compound & case & functional & remark & infrared intensity (per cell, field normal to the surface) [km/mol] \\
\hline
α-cristobalite SiO2(101) with 4.9 single silanols per nm² & band of the O-H stretch of OH bonded to Hf (the 3rd highest in wavenumber of 3 such; one mode per cell) at the reacting site after the step O-Hf(NEtMe)(OH)2* + H2O → O-Hf(OH)3* + HNEtMe (earlier: Hf(NEtMe)4 binds at O-H and loses NEtMe as HNEtMe, then H2O replaces the grafted group's NEtMe with OH, releasing HNEtMe (twice)), 1.6 nm² cell & rev-vdW-DF2 & not checked against measurements; the product may have lower forms & 21 \\